Relaxed structures from a DFT study of an O vacancy near the interface of amorphous Y2O3 on amorphous SiO2

They can include metastable forms and reference structures, such as a clean host or a free molecule. Learned potentials proposed many of the starting structures, and made any amorphous part.

A periodic cell (O129Si35Y40, charge +2), relaxed in HSE06:
204
Lattice="11 0 0 0 11 0 0 0 24.2653" pbc="T T T"
Y 1.221 0.969 0.009
Si 1.218 5.804 0.146
O 10.416 2.286 0.531
O 10.735 5.266 0.525
Y 9.042 6.69 0.462
O 6.96 7.53 0.536
Y 7.305 9.634 0.523
Si 4.271 0.883 0.611
O 1.327 7.346 0.668
O 8.713 0.277 0.995
O 2.338 5.004 0.987
O 5.665 0.268 1.087
O 5.516 4.583 1.234
Y 5.162 6.695 1.185
O 9.137 8.571 1.497
O 3.262 1.612 1.683
O 7.959 3.066 1.712
O 3.83 8.363 1.711
O 0.803 0.085 1.908
Y 3.763 3.747 2.143
Y 10.079 3.967 2.304
O 8.609 5.835 2.356
O 6.842 9.617 2.623
Y 7.149 1.088 2.663
Y 2.084 7.084 2.834
Y 10.165 9.999 2.802
O 5.575 2.676 3.113
Y 6.947 4.433 3.234
Y 7.67 7.736 3.222
O 5.906 6.462 3.296
Y 1.878 1.094 3.469
O 0.472 2.852 3.582
O 3.314 5.242 3.647
O 0.752 8.635 3.732
Y 4.811 9.447 3.665
O 0.527 5.758 3.808
O 8.889 0.525 3.959
O 8.819 3.822 4.375
O 3.317 10.77 4.437
O 6.074 0.361 4.493
O 3.387 7.945 4.486
O 9.067 8.791 4.492
O 2.981 2.572 4.858
Y 1.688 4.36 5.043
Y 10.478 7.226 5
Y 9.986 2.053 5.129
Y 5.109 2.194 5.188
Y 4.585 6.218 5.182
O 0.683 0.381 5.296
O 6.343 8.404 5.255
O 6.037 4.323 5.391
Y 1.973 9.383 5.439
Y 7.617 10.271 5.425
O 9.193 6.271 6.43
Y 7.992 4.46 6.528
O 2.967 5.484 6.513
O 8.286 2.143 6.61
O 0.515 3.02 6.568
O 0.719 7.9 6.651
Y 2.155 1.454 6.753
O 4.35 1.525 7.179
O 4.236 8.186 7.423
Y 6.42 7.978 7.493
O 2.198 10.395 7.533
O 6.683 10.449 7.482
O 6.725 5.858 7.98
Y 2.384 7.028 7.982
Y 7.726 1.187 8.433
Y 10.029 6.733 8.394
O 9.038 8.884 8.438
Y 0.104 9.981 8.368
Y 4.396 10.285 8.411
O 9.129 4.479 8.617
Y 10.982 3.251 8.67
O 0.899 5.334 8.781
Y 4.341 2.873 8.858
O 9.958 1.151 8.968
O 2.168 2.2 8.954
O 0.637 8.121 9.215
O 6.573 2.894 9.447
O 5.941 8.724 9.55
Y 7.338 4.964 9.835
O 4.656 1.072 9.931
O 2.849 6.991 10.277
Y 7.904 9.085 10.328
O 8.718 6.842 10.392
O 3.306 9.729 10.372
O 0.764 10.646 10.383
O 7.807 0.261 10.522
O 3.705 4.119 10.653
Y 1.73 5.206 10.727
Y 2.612 0.794 10.849
O 0.283 3.413 11.033
Y 9.963 0.751 11.137
O 5.609 5.949 11.079
Y 4.634 8.027 11.139
Y 1.398 8.616 11.114
Y 6.238 1.637 11.476
O 0.091 6.485 11.587
Si 9.501 6.38 11.747
O 9.795 9.487 11.673
Si 4.752 4.747 11.75
O 8.831 4.896 11.972
O 8.401 2.298 12.19
O 5.725 3.605 12.274
O 6.497 9.034 12.448
O 0.926 1.429 12.487
O 4.233 0.926 12.583
Si 0.594 2.984 12.575
O 3.063 8.364 12.814
O 3.744 5.507 12.881
Si 8.843 3.602 12.99
O 9.023 7.332 12.995
O 1.802 3.97 13.111
Si 9.622 8.839 13.129
O 10.353 3.381 13.55
O 0.14 8.671 13.719
Si 6.976 9.684 13.834
Si 2.532 5.189 13.89
O 6.323 0.222 13.962
Si 4.678 0.409 14.002
O 8.615 9.801 13.955
O 1.415 6.33 14.206
O 7.981 4.032 14.293
Si 3.484 8.579 14.329
O 4.119 10.025 14.56
Si 0.907 7.757 14.825
O 4.513 7.433 14.865
O 4.142 1.427 15.198
O 6.615 8.885 15.21
O 6.893 6.291 15.252
O 2.202 8.545 15.327
O 3.117 4.795 15.365
Si 7.352 4.796 15.52
Si 5.915 7.512 15.657
O 6.032 3.973 16.014
O 1.824 2.638 16.134
O 10.923 7.617 16.086
Si 3.065 1.605 16.339
Si 2.573 4.004 16.614
O 9.066 2.219 16.67
O 8.44 4.785 16.786
O 3.904 2.966 17.181
O 2.614 0.412 17.267
O 6.433 1.704 17.292
Si 5.589 3.123 17.269
O 5.65 7.418 17.274
Si 9.219 3.605 17.515
Si 10.578 7.891 17.628
Si 8 1.495 17.662
O 1.891 4.886 17.739
O 9.104 8.552 17.699
O 4.125 9.42 17.919
O 6.718 9.611 18.084
O 8.618 0.173 18.244
O 10.59 3.886 18.242
O 10.675 6.426 18.301
Si 5.464 8.628 18.335
O 0.55 8.862 18.468
Si 8.239 9.608 18.549
Si 3.334 10.669 18.535
O 5.859 3.915 18.648
Si 0.548 5.139 18.665
O 8.222 2.859 18.758
O 4.323 0.837 19.076
O 2.357 10.151 19.695
Si 6.93 3.396 19.755
O 5.463 8.314 19.914
Si 1.095 9.162 19.974
O 8.426 9.305 20.11
O 0.95 5.192 20.2
O 6.371 2.044 20.366
Si 5.022 1.123 20.519
O 7.547 4.506 20.675
O 1.385 7.756 20.725
O 0.031 9.997 20.858
O 5.542 10.728 21.046
O 3.28 5.976 21.061
Si 1.699 6.23 21.23
O 8.332 6.938 21.314
Si 5.364 9.14 21.346
O 3.961 1.921 21.383
Si 8.23 8.538 21.505
O 5.832 6.183 21.688
Si 7.365 5.712 21.787
O 4.088 8.831 22.163
O 6.803 8.915 22.175
Si 4.358 5.803 22.263
O 4.499 4.192 22.545
Si 10.663 10.032 22.453
O 9.357 8.995 22.598
O 1.246 5.94 22.736
Si 3.729 2.764 22.756
O 10.199 0.486 23.008
O 7.795 5.201 23.231
O 8.036 1.92 23.309
O 2.255 2.65 23.251
O 0.96 9.747 23.308
O 3.981 6.617 23.57
O 4.783 2.144 23.889
Y 2.851 8.719 23.963
O 3.301 10.896 24.088
Si 9.262 1.364 24.153
Y 6.815 3.418 24.173

A periodic cell (O129Si35Y40, charge +1, net moment 1 μB), relaxed in HSE06:
204
Lattice="11 0 0 0 11 0 0 0 24.2653" pbc="T T T"
Y 1.193 0.958 0.026
Si 1.209 5.846 0.141
Y 9.036 6.686 0.444
O 10.741 5.27 0.524
Y 7.295 9.642 0.495
Si 4.263 0.889 0.622
O 10.394 2.285 0.557
O 6.945 7.542 0.587
O 1.277 7.392 0.657
O 5.673 0.278 1.049
O 8.709 0.268 1.011
O 2.345 5.117 1.037
O 5.504 4.577 1.219
Y 5.134 6.686 1.159
O 9.127 8.572 1.478
O 3.28 1.581 1.741
O 7.936 3.066 1.701
O 3.81 8.356 1.708
O 0.787 0.076 1.92
Y 3.746 3.739 2.101
Y 10.071 3.966 2.301
O 8.609 5.833 2.352
O 6.821 9.634 2.613
Y 7.129 1.083 2.655
Y 2.069 7.053 2.811
Y 10.142 9.987 2.794
O 5.557 2.678 3.111
Y 6.931 4.428 3.216
Y 7.64 7.734 3.172
O 5.881 6.452 3.279
Y 1.866 1.075 3.481
O 0.462 2.838 3.582
O 3.305 5.195 3.653
O 0.727 8.609 3.723
Y 4.788 9.424 3.66
O 0.511 5.727 3.795
O 8.869 0.515 3.958
O 8.806 3.813 4.369
O 3.292 10.734 4.444
O 6.05 0.359 4.488
O 3.362 7.913 4.475
O 9.037 8.77 4.467
O 2.957 2.54 4.887
Y 1.678 4.339 5.042
Y 10.445 7.196 4.968
Y 9.97 2.04 5.125
Y 5.092 2.191 5.183
Y 4.571 6.194 5.169
O 6.311 8.393 5.241
O 0.658 0.359 5.304
O 6.026 4.313 5.385
Y 1.945 9.347 5.433
Y 7.592 10.253 5.404
O 9.164 6.266 6.42
Y 7.977 4.448 6.521
O 2.965 5.456 6.515
O 8.275 2.133 6.604
O 0.5 3.005 6.571
O 0.699 7.839 6.631
Y 2.138 1.43 6.756
O 4.339 1.499 7.177
O 4.218 8.17 7.412
Y 6.398 7.962 7.476
O 2.181 10.365 7.525
O 6.673 10.431 7.467
O 6.704 5.844 7.971
Y 2.373 7.007 7.978
Y 7.715 1.17 8.423
Y 10.029 6.733 8.369
O 9.041 8.886 8.421
Y 0.091 9.985 8.374
Y 4.38 10.271 8.406
O 9.122 4.471 8.602
Y 10.975 3.246 8.674
O 0.895 5.324 8.783
Y 4.333 2.856 8.85
O 9.95 1.144 8.971
O 2.157 2.176 8.95
O 0.636 8.119 9.2
O 6.564 2.879 9.409
O 5.927 8.712 9.531
Y 7.327 4.945 9.823
O 4.648 1.059 9.927
O 2.842 6.986 10.27
Y 7.892 9.069 10.31
O 8.709 6.841 10.357
O 3.299 9.724 10.367
O 0.759 10.64 10.384
O 7.794 0.238 10.507
O 3.688 4.112 10.633
Y 1.724 5.204 10.736
Y 2.603 0.789 10.855
O 0.297 3.418 11.033
Y 9.947 0.733 11.139
O 5.593 5.939 11.068
Y 4.631 8.018 11.137
Y 1.393 8.606 11.11
Y 6.225 1.606 11.475
O 0.08 6.486 11.561
O 9.793 9.462 11.642
Si 4.736 4.734 11.734
Si 9.49 6.373 11.711
O 8.826 4.885 11.904
O 8.387 2.293 12.128
O 5.716 3.585 12.221
O 6.502 9.007 12.416
O 0.891 1.422 12.482
O 4.206 0.94 12.58
Si 0.576 2.981 12.581
O 3.071 8.359 12.803
Si 8.803 3.601 12.94
O 3.725 5.474 12.872
O 9.013 7.314 12.965
O 1.781 3.949 13.15
Si 9.621 8.818 13.103
O 10.306 3.376 13.519
O 0.142 8.65 13.681
Si 6.977 9.675 13.8
O 6.325 0.216 13.873
Si 2.53 5.171 13.915
O 8.616 9.791 13.912
Si 4.684 0.417 13.991
O 7.889 4.046 14.187
O 1.42 6.33 14.194
Si 3.489 8.581 14.321
O 4.121 10.032 14.537
Si 0.906 7.755 14.814
O 4.518 7.444 14.864
O 4.22 1.433 15.2
O 6.9 6.317 15.23
O 6.608 8.904 15.182
O 2.199 8.555 15.305
O 3.142 4.826 15.386
Si 7.398 4.82 15.49
Si 5.926 7.525 15.658
O 6.093 4.027 16.056
O 10.915 7.644 16.066
O 1.935 2.655 16.165
Si 3.186 1.641 16.378
O 8.595 4.796 16.599
O 9.16 2.246 16.746
Si 2.67 4.021 16.666
Si 9.833 3.728 16.771
O 4.028 2.984 17.198
O 2.693 0.438 17.274
O 6.595 1.742 17.315
Si 5.755 3.136 17.322
O 5.66 7.463 17.274
Si 10.593 7.885 17.625
O 9.098 8.482 17.721
Si 8.172 1.594 17.845
O 1.981 4.869 17.811
O 4.167 9.472 17.96
O 8.751 0.129 18.144
O 6.758 9.642 18.086
O 10.593 3.895 18.222
O 10.794 6.442 18.291
Si 5.507 8.672 18.349
O 0.536 8.907 18.449
Si 8.293 9.632 18.519
Si 3.359 10.71 18.574
O 6.022 3.896 18.706
Si 0.57 5.096 18.673
O 4.288 0.9 19.166
O 8.207 2.487 19.193
O 2.355 10.16 19.699
Si 6.998 3.3 19.888
O 5.496 8.37 19.936
Si 1.08 9.186 19.955
O 8.436 9.32 20.1
O 0.941 5.181 20.225
Si 4.888 1.189 20.655
O 6.085 2.27 20.709
O 1.345 7.777 20.717
O 7.598 4.479 20.768
O 0.029 10.03 20.852
O 3.268 6.038 21.038
O 5.5 10.794 21.113
Si 1.68 6.251 21.213
O 8.313 6.957 21.351
Si 5.371 9.196 21.363
O 3.695 1.812 21.52
Si 8.229 8.561 21.491
O 5.823 6.157 21.706
Si 7.367 5.704 21.802
Si 4.331 5.809 22.24
O 4.109 8.846 22.189
O 6.815 8.967 22.188
Si 10.658 10.049 22.441
O 4.388 4.193 22.52
O 9.359 9.012 22.592
O 1.257 5.966 22.737
Si 3.628 2.785 22.823
O 10.195 0.495 23.025
O 8.019 1.899 23.327
O 7.774 5.24 23.28
O 0.957 9.767 23.297
O 2.202 2.741 23.46
O 3.96 6.622 23.556
O 4.736 2.184 23.925
Y 2.837 8.731 23.95
Y 6.801 3.417 24.142
O 3.279 10.911 24.105
Si 9.249 1.36 24.169

A periodic cell (O129Si35Y40), relaxed in HSE06:
204
Lattice="11 0 0 0 11 0 0 0 24.2653" pbc="T T T"
Y 1.207 0.949 0.009
Si 1.229 5.896 0.164
Y 9.041 6.694 0.429
O 10.399 2.281 0.54
O 10.764 5.295 0.521
Y 7.289 9.645 0.499
Si 4.261 0.887 0.629
O 1.292 7.432 0.706
O 6.944 7.552 0.664
O 8.706 0.268 1.019
O 2.369 5.151 1.041
O 5.658 0.265 1.085
O 5.508 4.559 1.223
Y 5.127 6.667 1.159
O 9.137 8.581 1.457
O 3.263 1.589 1.729
O 7.931 3.061 1.694
O 3.833 8.361 1.7
O 0.774 0.084 1.911
Y 3.742 3.74 2.101
Y 10.053 3.962 2.27
O 8.613 5.826 2.333
O 6.848 9.652 2.635
Y 7.125 1.088 2.659
Y 2.071 7.072 2.825
Y 10.135 9.989 2.787
O 5.543 2.674 3.112
Y 7.634 7.722 3.144
Y 6.92 4.421 3.208
O 5.881 6.439 3.284
Y 1.847 1.087 3.471
O 0.444 2.854 3.56
Y 4.785 9.436 3.634
O 3.302 5.202 3.653
O 0.724 8.627 3.73
O 0.511 5.754 3.806
O 8.86 0.513 3.964
O 8.782 3.813 4.353
O 3.291 10.75 4.413
O 6.039 0.367 4.49
O 3.366 7.931 4.467
O 9.026 8.76 4.45
O 2.935 2.549 4.877
Y 1.662 4.351 5.033
Y 10.44 7.214 4.981
Y 9.946 2.057 5.109
Y 5.064 2.189 5.183
Y 4.563 6.203 5.17
O 6.289 8.386 5.234
O 0.65 0.372 5.289
O 5.995 4.311 5.379
Y 1.952 9.371 5.427
Y 7.574 10.232 5.381
O 9.147 6.263 6.414
O 0.469 3.018 6.535
Y 7.93 4.462 6.525
O 2.932 5.481 6.503
O 8.276 2.175 6.612
O 0.678 7.907 6.628
Y 2.101 1.453 6.76
O 4.295 1.524 7.179
O 4.165 8.187 7.395
O 6.628 10.44 7.436
Y 6.355 7.982 7.472
O 2.152 10.388 7.518
O 6.639 5.866 7.96
Y 2.321 7.022 7.966
Y 0.047 9.966 8.338
Y 7.646 1.182 8.397
Y 9.951 6.724 8.388
O 8.977 8.875 8.4
Y 4.329 10.275 8.403
Y 10.864 3.238 8.617
O 9.037 4.493 8.605
O 0.811 5.324 8.702
O 9.893 1.113 8.909
O 2.093 2.196 8.944
Y 4.277 2.866 8.871
O 0.583 8.11 9.189
O 6.497 2.897 9.332
O 5.868 8.729 9.516
Y 7.223 4.942 9.83
O 4.593 1.052 9.92
O 8.584 6.863 10.343
O 2.763 6.968 10.28
Y 7.83 9.079 10.303
O 3.233 9.705 10.339
O 0.705 10.624 10.35
O 7.734 0.24 10.467
O 3.593 4.139 10.642
Y 1.611 5.185 10.664
Y 2.541 0.775 10.844
O 0.083 3.386 10.909
Y 9.892 0.732 11.08
O 5.494 5.941 11.122
Y 4.578 8.028 11.142
Y 1.337 8.591 11.1
Y 6.148 1.543 11.506
O 10.971 6.497 11.465
O 9.758 9.46 11.625
Si 9.391 6.398 11.684
Si 4.641 4.717 11.773
O 8.739 4.902 11.858
O 8.316 2.292 12.05
O 5.649 3.542 12.134
O 0.81 1.457 12.395
O 6.423 9.052 12.382
O 4.104 0.888 12.549
Si 0.429 3.001 12.451
O 3.099 8.368 12.819
Si 8.705 3.6 12.875
O 1.595 4.073 12.857
O 8.953 7.343 12.947
O 3.693 5.361 13.014
Si 9.545 8.856 13.102
O 10.211 3.375 13.462
O 6.22 0.26 13.845
Si 2.312 5.167 13.839
O 0.019 8.728 13.782
Si 6.883 9.724 13.776
O 8.524 9.865 13.842
Si 4.556 0.461 14.013
O 1.314 6.454 13.96
O 7.756 4.034 14.078
Si 3.491 8.576 14.356
O 4.101 10.038 14.576
Si 0.855 7.771 14.81
O 4.514 7.443 14.942
O 4.045 1.534 15.108
O 6.592 8.906 15.145
O 6.943 6.31 15.229
O 2.389 4.655 15.344
O 2.167 8.537 15.29
Si 7.48 4.808 15.451
Si 5.965 7.513 15.674
O 10.989 7.495 16.135
O 6.279 4.008 16.152
O 8.878 4.8 16.291
Si 3.338 1.769 16.543
O 1.911 2.517 16.52
Si 1.381 4.035 16.47
O 9.446 2.282 16.847
Si 10.032 3.796 16.861
O 2.923 0.398 17.277
O 6.918 1.706 17.305
O 5.827 7.473 17.306
O 4.396 2.666 17.367
Si 5.957 3.03 17.373
Si 10.594 7.916 17.648
O 9.108 8.53 17.605
O 1.626 4.945 17.815
Si 8.434 1.583 17.904
O 4.201 9.332 18.007
O 6.813 9.719 18.116
O 8.965 0.089 18.151
Si 5.61 8.675 18.376
O 0.553 8.969 18.42
O 10.279 4.096 18.464
O 10.626 6.603 18.548
Si 8.363 9.646 18.497
Si 3.477 10.65 18.577
O 6.327 3.827 18.732
Si 0.378 5.215 18.839
O 4.513 0.679 19.267
O 8.395 2.319 19.347
O 2.41 10.175 19.689
Si 1.122 9.233 19.92
Si 7.184 3.197 19.953
O 5.636 8.415 19.98
O 8.517 9.242 20.067
O 0.877 5.245 20.357
Si 5.021 1.128 20.726
O 1.405 7.836 20.712
O 6.186 2.24 20.773
O 0.077 10.078 20.832
O 7.745 4.371 20.882
O 3.287 6.041 21.042
Si 1.71 6.318 21.239
O 8.385 6.888 21.343
Si 5.493 9.192 21.425
O 5.658 10.804 21.354
O 3.775 1.774 21.51
Si 8.324 8.493 21.465
O 5.875 6.084 21.642
Si 7.423 5.652 21.803
Si 4.38 5.783 22.208
O 4.219 8.82 22.23
O 6.938 8.89 22.23
Si 10.708 10.036 22.415
O 4.418 4.169 22.511
O 9.472 8.934 22.551
Si 3.66 2.757 22.793
O 1.316 6.09 22.783
O 10.195 0.455 23.038
O 8.027 1.891 23.331
O 7.762 5.268 23.328
O 1.012 9.781 23.274
O 2.225 2.715 23.418
O 4.035 6.595 23.534
O 4.748 2.171 23.932
Y 2.873 8.723 23.926
Y 6.799 3.411 24.122
O 3.289 10.899 24.115
Si 9.256 1.344 24.164
